Computed values

Calculations on the (100) surface of Pd7CuAs2 (I4/mmm) (5.9 Å film) with DFT-HSE06 yield a D(E) averaged from about 0.2 eV below to about 0.2 eV above EF of 0.270 states/eV per atom.
With PET-MAD-S 1.6 (machine-learned potential), we obtain for RbWCl6 (R-3m) a bulk elastic modulus of 14 GPa.
With DFT-r2SCAN, we obtain for tetragonal VMnYSi2 (I-4m2, tetragonal) (remark: doubtful) a D(E) averaged from about 0.4 eV below to about 0.4 eV above EF of 0.484 states/eV per atom, a spin polarization near the Fermi level of -18.99 % and a maximum spin magnetic moment on a single atom of 3.181 μ_B.
With r²SCAN+D3(BJ)-ATM, we obtain for Ga substituting for Cd in Cu2CdSiS2Se2 (C2) (1 in 4) a substitution energy of 1.08 eV.
With PET-MAD-S 1.6 (machine-learned potential), we obtain for orthorhombic Ti2As (Pnma, orthorhombic) a V/N of 16.0 A^3/atom.
Calculations on LaCu2SnSb (P4/nmm) with DFT-r2SCAN yield a lattice parameter along the a axis of 4.476 angstrom, a cell parameter along the c axis of 10.75 angstrom, a density of 7.811 g/cc, a ⟨dNN⟩ of 2.751 angstrom and a minimum interatomic distance of 2.530 angstrom.
With DFT-HSE06, we obtain for orthorhombic PtCaAs (110) (Pmc21, orthorhombic) (film thickness 7.8 Å) a calculated minimum direct band gap of 0.508 eV.
With DFT-r2SCAN, we obtain for orthorhombic RuB (100) (Immm, orthorhombic) (film thickness 8.7 Å) a surface energy of 2.71 J/m^2.
With BEEF-vdW, we obtain for substitutional Cd on the Zn site (CdZn) in hexagonal Zn3Pd2PtMg3 (P-62m, hexagonal) (1 out of 9) (remark: doubtful: it includes the strain energy of another functional's geometry) a substitution energy of 0.18 eV.
With DFT-r2SCAN, we obtain for triclinic Ga2AlInP2Sb2 (P1, triclinic) (remark: doubtful) an electron effective mass of 0.18 m0.
Calculations on the (11-20) surface of CoAgCu5 (R3m) (6.5 Å film) with DFT-r2SCAN yield a ⟨dNN⟩ of 2.450 angstrom, a distance between the top and bottom atomic planes of the slab of 5.935 angstrom and a minimum interatomic distance of 2.267 angstrom.
With r²SCAN+rVV10, we obtain for a sheet of CrOCl (Pmmn) (2 layers) an electron affinity of 4.95 eV.